DFT results

When HfNbZn4 in F-43m is calculated with r2SCAN meta-GGA, the nearest-neighbour spacing d(Zn–Zn) is 2.53 Å, the NN Hf–Zn separation is 2.98 Å and the NN Nb–Zn separation is 2.98 Å.
When Rb2NaCo(CN)6 in P21/c is calculated with r2SCAN meta-GGA, the NN C–N separation is 1.16 Å, the NN Co–C separation is 1.87 Å, the NN Na–N separation is 2.47 Å and the NN Rb–N separation is 3.03 Å.
When Y5ScMg6 in Cmmm is calculated with r2SCAN meta-GGA, the NN Sc–Mg separation is 3.20 Å and the NN Y–Mg separation is 3.23 Å.
We ran r2SCAN+rVV10 on K4Os2OCl10 in I4/mmm and found that its NN Os–O separation is 1.80 Å, its NN Os–Cl separation is 2.33 Å and its NN K–Cl separation is 3.16 Å.
When La2MgPd5 in I4mm is calculated with r2SCAN meta-GGA, the NN Mg–Pd separation is 2.62 Å and the NN La–Pd separation is 2.97 Å.
When C6H24Br2N4O2 in P21/c is calculated with r2SCAN+rVV10, the NN H–O separation is 0.97 Å, the NN H–N separation is 1.02 Å, the NN C–H separation is 1.09 Å and the NN H–Br separation is 2.32 Å.
When Tl3La2HoS6 in C2/m is calculated with r2SCAN+rVV10, the NN Ho–S separation is 2.74 Å, the NN La–S separation is 2.88 Å and the NN Tl–S separation is 3.20 Å.
We ran r2SCAN meta-GGA on Tl2B4O5(OH)4·H2O in P-1 and found that its NN H–O separation is 0.97 Å, its NN B–O separation is 1.36 Å and its NN Tl–O separation is 2.76 Å.
We ran r2SCAN meta-GGA on LaPd2Ga3 in P6/mmm and found that its NN Pd–Ga separation is 2.66 Å and its NN La–Pd separation is 3.14 Å.
We ran r2SCAN meta-GGA on IrIn5 in I4/mcm and found that its NN Ir–In separation is 2.66 Å.
When CmV(PO4)2 in C2 is calculated with r2SCAN+U, the NN P–O separation is 1.51 Å, the NN V–O separation is 1.91 Å and the d_NN(Cm–O) is 2.40 Å.
We ran r2SCAN+rVV10 on TlAg3VSe4 in P-43m and found that its NN V–Se separation is 2.39 Å, its NN Ag–Se separation is 2.64 Å and its NN Tl–Se separation is 3.07 Å.
When C14H19N3 in P21 is calculated with r2SCAN+rVV10, the NN C–H separation is 1.08 Å, the NN C–N separation is 1.32 Å and the nearest-neighbour spacing d(C–C) is 1.37 Å.
We ran r2SCAN meta-GGA on CeCuNTe in P4/nmm and found that its NN Ce–N separation is 2.30 Å and its NN Cu–Te separation is 2.64 Å.
We ran r2SCAN+rVV10 on Cs2K3NaI6 in C2/m and found that its NN Na–I separation is 3.35 Å, its NN K–I separation is 3.44 Å and its NN Cs–I separation is 3.73 Å.
When LaEu4O5 in I4/mmm is calculated with r2SCAN meta-GGA, the NN Eu–O separation is 2.49 Å and the NN La–O separation is 2.53 Å.